Crystal & Space group & Case & Theory & Remark & Result \\
\hline
4H-ZnS & P63mc & Sc substituting for Zn (site 2 of 2), 1 in 16 & DFT (PBEsol) & doubtful: the moment doesn't fit the electron count, so bands are partly filled on this k-mesh & cell spin magnetic moment 0.889 μ_B; largest local magnetic moment (spin contribution) 0.409 μ_B \\
Rb5H3Cl2 & C2/m & neutral H vacancy (6-fold site), 30-atom cell & SCAN+rVV10 & - & cell spin magnetic moment 1.001 μ_B; largest local magnetic moment (spin contribution) 0.016 μ_B \\
Cs$_{4}$AuBr$_{3}$ & Cmmm & V$_{\mathrm{Au}}^{×}$ center, supercell size: 32 atoms & r2SCAN+D3(BJ)-ATM & - & cell spin magnetic moment 1 μ_B; largest local magnetic moment (spin contribution) 0.023 μ_B \\
Ta$_{2}$VO$_{6}$ & P4$_{2}$/mnm & Mg$_{\mathrm{Ta}}$ center, substitution level 1/8 & r2SCAN meta-GGA & not the ground state & cell spin magnetic moment 9 μ_B; largest local magnetic moment (spin contribution) 1.924 μ_B \\
FrMnSb & P4/nmm & P$_{\mathrm{Sb}}$ center, substitution level 1/8 & DFT (PBEsol) & - & cell spin magnetic moment 0.000 μ_B; largest local magnetic moment (spin contribution) 3.822 μ_B \\
Zr$_{3}$GeO$_{8}$ & I$\bar{4}$2m & Na$_{\mathrm{Zr}}$ center (8-fold site), substitution level 1/6 & PBEsol+SOC & - & cell spin magnetic moment 2.999 μ_B; largest local magnetic moment (spin contribution) 0.466 μ_B; maximum on-site orbital magnetic moment (absolute value) 0.003 μ_B \\
NaAgTl$_{2}$F$_{6}$ & R3 & Si$_{\mathrm{Tl}}$ center (6-fold site), substitution level 1/6 & r2SCAN+rVV10 & - & cell spin magnetic moment 1 μ_B; largest local magnetic moment (spin contribution) 0.261 μ_B \\
BaSi4O9 & P-6c2 & Re substituting for Si (4-fold site), 1 in 8 & r2SCAN meta-GGA & - & cell spin magnetic moment 1 μ_B; largest local magnetic moment (spin contribution) 0.513 μ_B \\